Simulation summary

Task: estimate the HSE06 on r2SCAN geometries result for an H atom (neighbours Zn at 1.65 Å (which has 3 O), Ga at 1.96 Å (3 O); nearest O at 2.52 and 2.55 Å) at an O vacancy holding one H (charge -1; as H on metal; the missing O was bonded to 2 Ga and 1 Zn; nearest metals Ga at 1.4 Å, Ga at 1.4 Å, Zn at 1.9 Å, Ga at 3.8 Å and In at 3.8 Å) in low-density amorphous InGaZnO4 (5.24 g/cm³) (remark: such values missed their lab check, which had only other elements; a learned potential made the glass; metals trap two of the electrons, and in HSE06 such forms are almost never as stable as charge +1).
Answer: C_Q(²H) 0.042 MHz and quadrupolar asymmetry parameter η_Q 0.61

Q: What does PBEsol give for interstitial arsenic (As_i) diffusion in zircon-type hafnium silicate (path: the lowest for long-range travel along one line, charge -1) (remark: a rival form or path lies close; not checked against measurements)?
A: The minimum eigenvalue of ΔP_ij = P_ij(saddle) − ⟨P_ij(ground state)⟩, averaged over orientations, P being the elastic dipole tensor (positive for expansion) is -11.3 eV, the ΔP_2 (ΔP_1 ≤ ΔP_2 ≤ ΔP_3), principal values of the saddle-point elastic dipole minus the orientation-averaged ground-state dipole, positive = expansive is -2.2 eV and the largest eigenvalue of ΔP_ij = P_ij(saddle) − ⟨P_ij(ground state)⟩ averaged over orientations (positive for lattice expansion) is 10.5 eV.

Task: estimate the harmonic transition-state theory on rev-vdW-DF2 result for the fragmentation of a C6 chain adsorbed on Si-terminated CoSi2(111) into surface-bound CCCCC and adsorbed atomic carbon (chain-C6: a chain of bare carbon atoms) (remark: this method missed its lab check on barriers; the surface itself rearranges).
Answer: decadic logarithm of the forward rate coefficient in s⁻¹ at 200 °C -0.1, decadic logarithm of the forward rate coefficient in s⁻¹ at 300 °C 2.2 and decadic logarithm of the forward rate coefficient in s⁻¹ at 400 °C 3.9

Q: What does r2SCAN-D4//ωB97X-D3(BJ) give for the ion-pair process e⁻ + FeH2(CO) → [FeH2]⁻ + [CO]⁺ + e⁻ (gas phase) (remark: not checked against measurements; a ground state's spin is unsure)?
A: The thermodynamic energy threshold E_thr at 0 K is 13.49 eV.

Task: estimate the HSE06 result for 2H-MoTe2 (monolayer, free-standing), defect: adjacent V_Mo + V_Te (remark: such values missed their lab check).
Answer: (1+/0) charge transition level above the VBM 0.19 eV, (1+/0) charge transition level below the CBM 1.38 eV, absolute (+1/0) transition level (vacuum level = 0) -5.02 eV, (0/1−) charge transition level above the VBM 0.76 eV, (0/1−) charge transition level below the CBM 0.81 eV and absolute (0/-1) transition level (vacuum level = 0) -4.46 eV

Task: estimate the optB88-vdW//r2SCAN+rVV10 result for HfCl4 adsorbed on a full inhibitor layer of 1,3-dimethylimidazol-2-ylidene (bound by IMe → C5H7N2* + ½ H2; 3.4 per nm²), less one molecule per cell, on clean copper (111) surface (1.48 nm² cell) (remark: not checked against measurements).
Answer: energy change on adsorption of the intact molecule (negative if bound) -0.87 eV

Task: estimate the HSE06 result for N_O in ferroelectric orthorhombic hafnium oxide (charge 0, spin 1/2, on the O site with 3 Hf at a mean 2.10 Å, about C1 symmetry, nucleus: Hf with 6 O at 2.04 to 2.27 Å and 1 N at 2.18 Å, 2.18 Å from the atom with the most spin) (remark: the electron may be partly the host's own; the isotropic part lacks core polarization).
Answer: hafnium-177 hyperfine interaction tensor eigenvalue closest to zero -20.2 MHz, principal component of A(¹⁷⁷Hf) with the second-largest magnitude -20.8 MHz and largest-magnitude principal value of the ¹⁷⁷Hf hyperfine tensor -21.9 MHz

Task: estimate the r2SCAN with semicore states result for an In atom (bonded to 5 O at 2.10 to 2.25 Å) in In-Zn-O in the amorphous phase (In:Zn at. ratio 2:1) (defect-free, quenched sample 1) (remark: such values missed their lab check, which had only other elements; a learned potential made the glass; the sign means little, as η is near 1).
Answer: C_Q(¹¹⁵In) 205 MHz